(10-10)-oriented Ti2AlN surface (P63/mmc, hexagonal), 7.7 Å thick film; DFT-LDA; density of states within about 0.2 eV of the Fermi level 0.789 states/eV per atom
ordered Na0.5Li0.5BaH3 (P4/mmm, tetragonal), neutral Na vacancy defect, 40-atom cell, μi = μi(pure element); LAK (remark: doubtful: it includes the strain energy of another functional's geometry); formation energy 3.3 eV
AgTlGeF6 (P312); HSE06 hybrid DFT; lattice constant a 5.942 Å; lattice constant c 5.582 Å
SrPd2Al (Pmmn); PET-MAD-S 1.6 (machine-learned potential); bulk modulus 56 GPa
Mg2ZrPt3 (P-3m1, trigonal), substitutional Cd on the Mg site (site 3 of 3), on 1 of 12 sublattice sites; HSE06 hybrid DFT (remark: doubtful: it includes the strain energy of another functional's geometry); substitution energy 0.8 eV
RhPS (P213); mBJ; onset of strong absorption (10 per μm) 2.300 eV; reflectance at 589 nm 43.32 %; refractive index at 589 nm 4.851; extinction coefficient at 589 nm 0.029; refractive index at 193 nm 1.965; extinction coefficient at 193 nm 2.281
Mn2ZnAl (P4/mmm); r2SCAN meta-GGA; magnetic moment 1.5 μB/atom
wurtzite AlAs, neutral Al self-interstitial, As-rich environment, 48 atoms per supercell; PET-OMat-S+D3(BJ) (machine-learned potential); formation energy 3.4 eV
Ti6CSb2 (P-62m, hexagonal), neutral N interstitial, 27-atom cell, μi = μi(pure element); DFT (PBEsol); formation energy -2.0 eV
Ti3Co2Cu (P-3m1); DFT (PBEsol); transverse speed of sound in a polycrystal 2.620 km/s; elastic Debye temperature 373.5 K
RuRhAl2 (Fm-3m, cubic), neutral Ru vacancy defect, supercell of 32 atoms; DFT (PBEsol) (remark: doubtful); density of states within about 0.4 eV of the Fermi level 0.389 states/eV per atom
Au2In3Sb (P-4m2, tetragonal); PET-MAD-S 1.6 (machine-learned potential); elastic constant C44 5.68 GPa; Poisson's ratio (Hill average) 0.439